Calculated properties

With hybrid DFT (HSE06), we obtain for Se on As's site next to a vacancy of Ga in zinc-blende GaAs (F-43m) (charge 0, spin 1, about Cs symmetry, nucleus: As with 3 Ga at 2.44 to 2.47 Å, 3.63 Å from the atom with the most spin) (remark: the ground state is unsure; the isotropic part lacks core polarization; in a test radical the isotropic part was over 25% off the all-electron value) an isotropic ⁷⁵As hyperfine coupling a of 249 MHz and an axial ⁷⁵As hyperfine coupling b (A∥ = a + 2b) of 38.7 MHz.
With PBEsol on HSE06 geometries, we obtain for a Si dangling bond (backed by three C) with added F (charge 0; at the interface at the Si face (0001) of 4H-SiC; nearest its centre are F at 0.8 Å, Si at 0.8 Å and C at 2.2 Å) in a stack of nitrided SiO₂/4H-SiC (polar faces) (remark: atoms' shifts narrowly missed their lab check; one small model of the interface) an initial-state Si 2p binding-energy shift caused by the defect (one atom 3.5 Å from the defect's centre) of -0.04 eV, an initial-state Si 2p binding-energy shift caused by the defect (mean over 3 atoms 3.7 Å from the defect's centre) of 0.05 eV and an initial-state O 1s binding-energy shift caused by the defect (one atom 3.7 Å from the defect's centre) of -0.07 eV.
With hybrid DFT (HSE06), we obtain for the Bi_Si-Siᵢ associate in silicon-I (spin magnetic moments of 0 and 1 μB in charge states +3 and +2, respectively) (remark: one charge is never the lowest (negative U); the pair isn't bound at some charges; the carrier changes its orbital on the way; such barriers missed their lab check, and real ones can be far lower) a Marcus capture barrier (electron capture at charge +3) of 0.32 eV, a classical capture barrier from the configuration-coordinate curves (hole capture at charge +2) of 0.00 eV and a Marcus capture barrier (hole capture at charge +2) of 0.01 eV.
With CCSD(T)//ωB97X-D3(BJ), we obtain for the gas-phase dissociative ionization e⁻ + VCl3(SMe) → VCl2(SMe) + Cl⁺ + 2 e⁻ (remark: not checked against measurements; some of this molecule's thresholds have a large triples correction) a thermochemical threshold energy at 0 K of 16.48 eV.
With transition-state theory on r2SCAN+rVV10, we obtain for the reaction O-GaEt2* + O3 → O-GaEt(CH2CH2-OOOH)* (oxidant's insertion; following O-H* + GaEt3 → O-GaEt2* + C2H6; the grafted Ga is bonded to one O and one OH of the surface) on silanol-terminated SiO₂(101) in the α-cristobalite structure, α_OH = 4.9 OH/nm² (single silanols only) (1.63 nm² slab cell) (remark: not checked against measurements; a higher saddle may lie on the way; a lower path may exist; one determinant describes ozone poorly) a log10 of the rate of crossing the barrier in s⁻¹ (from the gas at 1 Torr, per free site, 300 °C) of 4.3 and a log10 of the rate of crossing the barrier in s⁻¹ (from the gas at 1 Torr, per free site, 400 °C) of 4.0.
Calculations on monoclinic β-Ga₂O₃ (C2/m) with 8.33% of the Ga atoms replaced by V (3.2×10²¹ cm⁻³) (ordered neutral dopants, site coordinated by 6 O, undoped-host r2SCAN lattice) with DFT (r2SCAN) (remark: not checked against measurements) yield a mean linear lattice strain if the cell were freed of 0.181 %, a lattice strain along a if the cell were freed of 0.094 %, a lattice strain along b if the cell were freed of 0.287 %, a lattice strain normal to a and b if the cell were freed of 0.162 %, a linear lattice strain per dopant density of 0.57 Å³ and a calculated change in the band gap from the dopants' lattice strain alone of -0.042 eV.
Calculations on the Zr_Al-Hᵢ associate in wurtzite aluminum nitride (P6₃mc, no. 186) (charge +1, spin 1/2, about Cs symmetry, nucleus: N with 4 Al at 1.89 to 1.90 Å, 2.29 Å from the atom with the most spin) with PBEsol on HSE06 geometries (remark: this charge is never the stable one) yield an isotropic ¹⁴N hyperfine coupling a of 7.18 MHz, an axial ¹⁴N hyperfine coupling b (A∥ = a + 2b) of 3.51 MHz, a quadrupole coupling eQVzz/h of ¹⁴N of -0.09 MHz and a net spin on the atom (in its Voronoi cell) of 0.067 electrons.
With rev-vdW-DF2, we obtain for CC(CF₃)O adsorbed on the Rh (100) facet a net Bader charge on the adsorbate of -0.78 e, a work function change on adsorption (one adsorbate per 1.16 nm²) of 0.39 eV and a highest harmonic wavenumber of the adsorbate of 1272 cm-1.
Calculations on the etch step (*N)(*O)2Si(NH2) + HCl(g) → (*N)(*O)2SiCl + NH3(g) (HCl replacing NH2) on a-Si₂N₂O slab carrying 1.7 NH₂, 3.4 OH and 3.4 NH per nm² of surface (cleavage of the 1.71 Å bond of the Si initially coordinated by O at 1.63 and 1.64 Å and N at 1.71 and 1.72 Å, cell area 1.18 nm²) with RPBE//r2SCAN+rVV10 (remark: r2SCAN+rVV10 missed its lab check on barriers; a higher saddle may lie on the way; its edge-sharing tetrahedra may be unusually reactive; one patch of a glass that a learned potential made; one site of one small amorphous model; the saddle covers only a later part of the step; the surface is metastable, as it has a lower form) yield a transition-state energy (relative to the separated reactants) of 0.40 eV.
With HSE06-D3(BJ)//r2SCAN+rVV10, we obtain for the reaction Cl(g) + H* → HCl(g) (abstraction by a radical) at a surface Si atom on 4H-SiC(0001) surface covered with H atoms (periodic cell with a 0.98 nm² cross section) (remark: its k-points omit Γ, so the gap may be too wide) a calculated gap of the thin slab with its surface states (before the step) of 3.75 eV, a highest occupied level of the slab (before the step, relative to vacuum) of -6.55 eV, a lowest unoccupied level of the slab (before the step, relative to vacuum) of -2.79 eV, a calculated gap of the thin slab with its surface states (after the step, with any gaseous product gone) of 2.21 eV, a highest occupied level of the slab (after the step, with any gaseous product gone, relative to vacuum) of -5.59 eV and a lowest unoccupied level of the slab (after the step, with any gaseous product gone, relative to vacuum) of -3.38 eV.
With optB88-vdW on rev-vdW-DF2 geometries, we obtain for an ordered monolayer of the amine C6H7N (R-NH2 → RNH2*, R = phenyl) on adsorbate-free Ti(0001) surface (remark: this kind of calculation missed its lab check; r2SCAN+rVV10's magnetism here may be an artefact; at one density or more, not every molecule is bonded to the surface; at one density or more, a ring has leant over, and binds through its carbons; at one density or more, without spin, though the layer may be magnetic) a packing density with the lowest energy per molecule (out of 3.37, 3.85 and 4.49) of 3.37 molecules/nm².
Calculations on the gas-phase protolysis SiF(OH)3 + H2O → Si(OH)4 + HF with ωB97X-D3(BJ) yield a reaction entropy at 298 K and 1 bar of -22.0 J/(mol K) and a zero-point contribution to the reaction enthalpy of -0.9 kJ/mol.
With r2SCAN on HSE06 geometries, we obtain for Bi_Si in β-silicon nitride (P6₃/m, no. 176) (charge 0, spin 1/2, about Cs symmetry, nucleus: Si with 4 N at 1.69 to 1.76 Å, 3.97 Å from the atom with the most spin) (remark: this charge is never the stable one) a net spin on the atom (in its Voronoi cell) of 0.005 electrons.
Calculations on the reaction Ir(acac)(CO)2* → Ir(acac)(CO)* + CO* on Ir(211) precovered with 1.6 acac per nm² (1.82 nm² cell, acac: acetylacetonate) with r2SCAN+rVV10//rev-vdW-DF2 (remark: the same calculation in rev-vdW-DF2 missed its lab check on clean surfaces' barriers; the layer rearranges into a higher form than its reference, and a lower one may exist; the layer has a lower arrangement that the search missed; the search may have missed a lower arrangement of the layer) yield an activation barrier from the adsorbed reactant of 0.01 eV.
With r2SCAN+rVV10, we obtain for the band of the C-C stretch of CH3 bonded to C (2 modes per cell) at the reacting site after the step O-H* + AlEt3 → O-AlEt2* + C2H6 on hydroxylated monoclinic HfO2(-111), with 2.3 terminal OH and 2.3 bridging OH per nm² (1.3 nm² cell) (remark: such values missed their lab check in r2SCAN+rVV10; the product may have lower forms) a harmonic wavenumber of the band's lowest mode of 1000 cm-1 and a harmonic wavenumber of the band's highest mode of 1008 cm-1.
Calculations on the reaction CH3* → CH2* + H* on Si-terminated NbSi2(10-12) precovered with 7.8 CH3 per nm² (simulation cell of 1.53 nm² in the surface plane) with r2SCAN+rVV10//rev-vdW-DF2 (remark: not checked against measurements; the surface itself rearranges; the layer rearranges into a higher form than its reference, and a lower one may exist; an adsorbed state may be short-lived; may include a further rebuilding of the surface) yield a reaction energy (each species adsorbed separately) of -0.28 eV.
Calculations on the added Co atom (originally bonded to 4 Cl) carrying 1 N2H4 on CoCl₂(101̄4) carrying one additional CoCl₂ formula unit (lateral cell area of 1.49 nm²) with r2SCAN+rVV10 yield a Bader charge of the Co atom of 1.17 e, a total Bader charge of the ligands of 0.18 e, an outward displacement of the Co atom of 0.58 Å, a length of the Co atom's shortest bond to the surface of 2.27 Å and a number of the Co atom's remaining bonds to the surface of 2.
With rev-vdW-DF2, we obtain for Os(CO)₄Cl₂ as a crystalline solid (molecular solid, C2/c, 2 f.u. per primitive cell) (remark: this method missed its lab check on differences between like compounds; probably too high, as the crystal has no thermal expansion or disorder) a sublimation entropy at 298 K and 1 bar of 206 J/(mol K).
With PBEsol ΔSCF on HSE06 geometries, we obtain for an O atom (bonded to 1 H at 0.98 Å, 1 Zn at 1.96 Å and 1 Ga at 1.99 Å; bonded to the added H; 1.7 Å into the amorphous InGaZnO4 from the interface) at Cu on Ga's site with added H (charge 0; spin moment 1 μB; 1.5 Å into the amorphous InGaZnO4 from the interface) in a stack of a-Al₂O₃/a-InGaZnO₄ stack (remark: atoms' shifts narrowly missed their lab check; one small model of the interface; the mean of any spin-split line; includes a wider rearrangement of the stack) a core-level O 1s binding-energy shift (relative to the same atom without the defect) of 1.96 eV.
With RPBE, we obtain for W_Fe in ferrite (iron) (remark: this method missed its lab check) an isotropic principal value of the elastic dipole (positive if it expands the crystal) of 7.1 eV.
Calculations on a bilayer of α-In2Se3-type Al2Te3 (fourfold side down) on α-In2Se3-type Al2Te3 (fourfold side up) in AcBbA CbBaC stacking (site letters run upward through the stack, cations lowercase and anions uppercase) with DFT (LDA) (remark: not checked against measurements) yield a valence band maximum relative to the vacuum above of -5.691 eV and a conduction band minimum relative to the vacuum above of -5.027 eV.
With r2SCAN molecular dynamics, we obtain for the recoil ejection of TiH from the surface of H/TiN(100) at a coverage of 1.4 atoms/nm² on the initially bare surface (COM kick to TiH along the outward normal, 5 Ti-N bonds to slab, group's Ti at depth 1.75 Å from topmost atom, A_cell = 0.71 nm², T = 0 K) (remark: not checked against measurements) an outward kinetic energy left to the TiH once it has escaped (estimated after a recoil of 8.95 eV) of 0.08 eV, an outward kinetic energy left to the TiH once it has escaped (estimated after a recoil of 9.442 eV) of 0.58 eV and an outward kinetic energy left to the TiH once it has escaped (estimated after a recoil of 12.24 eV) of 3.30 eV.
With ωB97X-D3(BJ), we obtain for the reactant complex of the gas-phase ligand exchange Rh(EtCp)(cod) + AlH3 → RhH(cod) + AlH2(EtCp) (singlet; cod: 1,5-cyclooctadiene) a Al-C distance (bond that the reaction forms) of 2.85 Å and a Al-C Mayer bond order (bond that the reaction forms) of 0.12.
Calculations on the bimolecular gas-phase exchange SiH₃Br + AlH₃ → SiH₄ + AlH₂Br with PBE0-D3(BJ)//ωB97X-D3(BJ) (remark: not checked against measurements) yield a reaction enthalpy at 298 K of -77.7 kJ/mol.
Calculations on the surface reaction H₂(ad) → 2 H(ad) on Mo(321) with coadsorbed cyclopentadienyl at 2.4 nm⁻² (simulation cell of 1.67 nm² in the surface plane) with harmonic transition-state theory on RPBE//rev-vdW-DF2 (remark: the layer has a lower arrangement that the search missed) yield a log10 of the forward rate constant in s⁻¹ (200 °C) of 11.7, a log10 of the forward rate constant in s⁻¹ (300 °C) of 11.9, a log10 of the forward rate constant in s⁻¹ (400 °C) of 12.1, a log10 of the backward rate constant in s⁻¹ (300 °C, per site at unit coverages) of 5.1 and a log10 of the reaction probability per collision from the gas (300 °C, if the layer doesn't block it) of -1.2.
Calculations on an ordered monolayer of the phosphonic acid C8H19O3P (R-PO(OH)2 → RPO3* + H2, R = octyl) on bare Al(111) with BEEF-vdW on rev-vdW-DF2 geometries (remark: this kind of calculation missed its lab check; at one density or more, the molecules pull a cation off the surface, and may etch it) yield a packing density with the lowest energy per molecule (out of 3.63, 4.15 and 4.84) of 4.84 molecules/nm².
Calculations on the reaction AsH3(g) + CH3* → AsH2* + CH4(g) (exchange with a surface group; the molecule's H atom bonds to the surface group's C atom, and the rest of the molecule stays on the surface) at a surface In atom on otherwise unpassivated InAs(110) surface (co-adsorbed H on an adjacent As, slab supercell with 1.57 nm² surface area per side) with RPBE//r2SCAN+rVV10 (remark: not checked against measurements) yield an adsorption energy before reaction (negative if bound) of -0.03 eV, a reaction energy (from the separated reactants to the separated products) of -1.04 eV, a reaction energy (from the separated reactants to the adsorbed products, before desorption) of -0.89 eV and a desorption energy of the gaseous product of -0.15 eV.
Calculations on the reaction Ni(dmap)2* → Ni(CH3N(CH3)CH2C(CH3)O)(dmap)* + H* on Ni/Si-terminated NiSi(111) precovered with 2.6 N(CH3)2 per nm² (1.54 nm² cell, dmap: 1-dimethylamino-2-propoxide) with harmonic transition-state theory on rev-vdW-DF2 (remark: this method missed its lab check on clean surfaces' barriers; the layer rearranges into a higher form than its reference, and a lower one may exist; a lower path, on which other bonds change too, may exist; may be too fast, as any rise to the separated fragments isn't counted) yield a log10 of the forward rate constant in s⁻¹ (200 °C) of -8.1, a log10 of the forward rate constant in s⁻¹ (300 °C) of -4.3 and a log10 of the forward rate constant in s⁻¹ (400 °C) of -1.7.
Calculations on F⁻ attack on a GaCl₂(H₂O)-OGa(OH)₂(H₂O) cluster representing Ga₂O₃ with Ga–O bond rupture in aqueous medium (explicit solvation by 3 further H2O, 1 mol dm⁻³ etchant, mechanism in which the metal first coordinates the new ligand) with PBE0-D3(BJ)/SMD//B3LYP-D4 (remark: this method missed its lab check; the change with temperature is unreliable; the metal has fewer neighbors than in many solids, so may react far more easily than its film; the metal may hold too few waters; ωB97M-V's barriers on metals are below measured ones; forms with a further bridge, which can be much lower, were left out) yield a log10 of the Eyring rate per bond in s⁻¹ (80 °C, 1 mol/L of etchant) of 8.2.
Calculations on the reaction SiH₃Cl* → SiH₂Cl* + H* on Ni-terminated δ-Ni₂Si(100) (axes b < a < c) precovered with 5.7 Cl per nm² (simulation cell of 1.05 nm² in the surface plane) with harmonic transition-state theory on optB88-vdW//rev-vdW-DF2 (remark: the same calculation in rev-vdW-DF2 missed its lab check on clean surfaces' barriers; the barrier may be too high, as the path starts above the reactants' lowest state) yield a log10 of the backward rate constant in s⁻¹ (300 °C, per site at unit coverages) of 7.5 and a log10 of the reaction probability per collision from the gas (300 °C, if the layer doesn't block it) of 0.0.
Calculations on migration of the rhodium interstitial in iridium dioxide (P4₂/mnm, no. 136) with optB86b-vdW on r2SCAN geometries (remark: not checked against measurements) yield a migration barrier (along [001]) of 0.18 eV, a migration barrier (in all three dimensions) of 1.76 eV and a solution energy at the highest saddle (against bulk Rh) of 5.17 eV.
With DFT-PBEsol, we obtain for Cu₄La₅As₄O₄Cl₂ (I4/mmm, no. 139) (r2SCAN-optimized geometry) a product ρλ of resistivity and mean free path (constant mean free path, along a) of 36.4 ×10⁻¹⁶ Ω m², a product ρλ of resistivity and mean free path (constant mean free path, along c) of 666000 ×10⁻¹⁶ Ω m² and a product ρλ of resistivity and mean free path (constant mean free path, from the conductivity's mean over directions) of 54.7 ×10⁻¹⁶ Ω m².